Computed values

Calculations on the gas-phase reaction Zr(NMe2)3(hfac) → Zr(NMe2)3 + hfac (hfac: hexafluoroacetylacetonato) with r²SCAN-D4//PBE0-D3(BJ) (remark: not checked against measurements) yield a bond dissociation enthalpy at 298 K of 520.4 kJ/mol.

Calculations on the gas-phase reaction ZnMe(SMe) → ZnMe + SMe with PBE0-D3(BJ) (remark: not checked against measurements) yield a bond dissociation enthalpy at 298 K of 319.1 kJ/mol and a reaction entropy at 298 K and 1 bar of 139 J/(mol K).

Calculations on the gas-phase reaction Nb(vinyl)F4 → NbF4 + vinyl with ωB97M(2)//PBE0-D3(BJ) (remark: not checked against measurements) yield a bond dissociation enthalpy at 298 K of 271.1 kJ/mol.

Calculations on the gas-phase reaction ZrCl(OiPr)3 → ZrCl(OiPr)2 + OiPr with CCSD(T)//PBE0-D3(BJ) (remark: not checked against measurements) yield a bond dissociation enthalpy at 298 K of 493.4 kJ/mol.

With PBE0-D3(BJ), we obtain for the gas-phase reaction Sn(NEt2)4 → Sn(NEt2)3 + NEt2 (remark: not checked against measurements) a bond dissociation enthalpy at 298 K of 217.6 kJ/mol and a reaction entropy at 298 K and 1 bar of 235 J/(mol K).

With ωB97M(2)//PBE0-D3(BJ), we obtain for the gas-phase reaction Hf(MeCp)Br3 → Hf(MeCp)Br2 + Br (remark: not checked against measurements) a bond dissociation enthalpy at 298 K of 424.0 kJ/mol.

Calculations on the gas-phase reaction Sc(NHMe)3 → Sc(NHMe)2 + NHMe with r²SCAN-D4//PBE0-D3(BJ) (remark: not checked against measurements) yield a bond dissociation enthalpy at 298 K of 368.9 kJ/mol.

With ωB97M-V//PBE0-D3(BJ), we obtain for the gas-phase reaction RuCp(SiH3)(CO)2 → RuCp(CO)2 + SiH3 (remark: not checked against measurements) a bond dissociation enthalpy at 298 K of 309.0 kJ/mol, a Gibbs energy of reaction at 298 K and 1 bar of 258 kJ/mol, a Gibbs energy of reaction at 500 K and 1 bar of 222 kJ/mol and a Gibbs energy of reaction at 700 K and 1 bar of 187 kJ/mol.

Calculations on the gas-phase reaction OsO3 → OsO2 + O with ωB97M(2)//PBE0-D3(BJ) (remark: not checked against measurements) yield a bond dissociation enthalpy at 298 K of 611.3 kJ/mol.

Calculations on the gas-phase reaction AsMe2(NiPr2) → AsMe2 + NiPr2 with ωB97M(2)//PBE0-D3(BJ) (remark: not checked against measurements) yield a bond dissociation enthalpy at 298 K of 239.9 kJ/mol.

With PBE0-D3(BJ), we obtain for the gas-phase reaction SeMeF → SeMe + F a bond dissociation enthalpy at 298 K of 329.5 kJ/mol and a reaction entropy at 298 K and 1 bar of 121 J/(mol K).

Calculations on the gas-phase reaction YCp2(OiPr) → YCp2 + OiPr with r²SCAN-D4//PBE0-D3(BJ) (remark: not checked against measurements) yield a bond dissociation enthalpy at 298 K of 466.8 kJ/mol.

With r²SCAN-D4//PBE0-D3(BJ), we obtain for the gas-phase reaction Sn(hmds)2 → Sn(hmds) + hmds (hmds: bis(trimethylsilyl)amido) (remark: not checked against measurements) a bond dissociation enthalpy at 298 K of 303.6 kJ/mol.

Calculations on the gas-phase reaction WCl5(OEt) → WCl5 + OEt with ωB97M(2)//PBE0-D3(BJ) (remark: not checked against measurements; spin-orbit coupling is treated only roughly) yield a bond dissociation enthalpy at 298 K of 283.3 kJ/mol.

With ωB97M(2)//PBE0-D3(BJ), we obtain for the gas-phase reaction ZnMe2(PH3) → ZnMe2 + PH3 (remark: not checked against measurements; a ligand is only loosely held) a bond dissociation enthalpy at 298 K of 6.3 kJ/mol.

Calculations on the gas-phase reaction B(OSiMe3)3 → B(OSiMe3)2 + OSiMe3 with ωB97M(2)//PBE0-D3(BJ) (remark: not checked against measurements) yield a bond dissociation enthalpy at 298 K of 630.0 kJ/mol.

With r²SCAN-D4//PBE0-D3(BJ), we obtain for the gas-phase reaction Sb(NH2)3 → Sb(NH2)2 + NH2 (remark: not checked against measurements) a bond dissociation enthalpy at 298 K of 272.6 kJ/mol.

Calculations on the gas-phase reaction HfHCl3 → HfCl3 + H with CCSD(T)//PBE0-D3(BJ) (remark: not checked against measurements) yield a bond dissociation enthalpy at 298 K of 318.7 kJ/mol.

With CCSD(T)//PBE0-D3(BJ), we obtain for the gas-phase reaction Bi(OH)3 → Bi(OH)2 + OH (remark: not checked against measurements) a bond dissociation enthalpy at 298 K of 331.5 kJ/mol.

Calculations on the gas-phase reaction MnCp(CO)2(PMe3) → MnCp(CO)2 + PMe3 with r²SCAN-D4//PBE0-D3(BJ) (remark: this method missed its lab check; a ground state's spin is unsure) yield a bond dissociation enthalpy at 298 K of 225.8 kJ/mol.

With CCSD(T)//PBE0-D3(BJ), we obtain for the gas-phase reaction PH2(nPr) → PH2 + nPr a bond dissociation enthalpy at 298 K of 291.0 kJ/mol.

Calculations on the gas-phase reaction Hf(OMe)4(thf) → Hf(OMe)4 + THF (thf: tetrahydrofuran) with PBE0-D3(BJ) (remark: not checked against measurements) yield a bond dissociation enthalpy at 298 K of 45.7 kJ/mol and a reaction entropy at 298 K and 1 bar of 166 J/(mol K).

Calculations on the gas-phase reaction Zr(hmds)(OMe)3 → Zr(OMe)3 + hmds (hmds: bis(trimethylsilyl)amido) with ωB97M(2)//PBE0-D3(BJ) (remark: not checked against measurements) yield a bond dissociation enthalpy at 298 K of 452.1 kJ/mol.

Calculations on the gas-phase reaction MoOCl4 → MoOCl3 + Cl with PBE0-D3(BJ) yield a bond dissociation enthalpy at 298 K of 201.5 kJ/mol and a reaction entropy at 298 K and 1 bar of 160 J/(mol K).

With PBE0-D3(BJ), we obtain for the gas-phase reaction CdMe → Cd + Me a bond dissociation enthalpy at 298 K of 51.3 kJ/mol and a reaction entropy at 298 K and 1 bar of 99 J/(mol K).

Calculations on the gas-phase reaction Ga(OtBu)3 → Ga(OtBu)2 + OtBu with ωB97M(2)//PBE0-D3(BJ) (remark: not checked against measurements) yield a bond dissociation enthalpy at 298 K of 391.6 kJ/mol.

Calculations on the gas-phase reaction SiF3(NEtMe) → SiF2(NEtMe) + F with r²SCAN-D4//PBE0-D3(BJ) yield a bond dissociation enthalpy at 298 K of 659.0 kJ/mol.

With r²SCAN-D4//PBE0-D3(BJ), we obtain for the gas-phase reaction BiH2Et → BiH2 + Et (remark: not checked against measurements) a bond dissociation enthalpy at 298 K of 170.1 kJ/mol.

With r²SCAN-D4//PBE0-D3(BJ), we obtain for the gas-phase reaction ZrCl3(NHiPr) → ZrCl3 + NHiPr (remark: not checked against measurements) a bond dissociation enthalpy at 298 K of 387.2 kJ/mol.

With ωB97M(2)//PBE0-D3(BJ), we obtain for the gas-phase reaction Zn(acac)2(py) → Zn(acac)2 + pyridine (acac: acetylacetonato, py: pyridine) (remark: not checked against measurements) a bond dissociation enthalpy at 298 K of 46.4 kJ/mol.

Calculations on the gas-phase reaction AsMe → As + Me with CCSD(T)//PBE0-D3(BJ) yield a bond dissociation enthalpy at 298 K of 224.1 kJ/mol.

Calculations on the gas-phase reaction LaF3 → LaF2 + F with ωB97M(2)//PBE0-D3(BJ) (remark: not checked against measurements) yield a bond dissociation enthalpy at 298 K of 639.8 kJ/mol.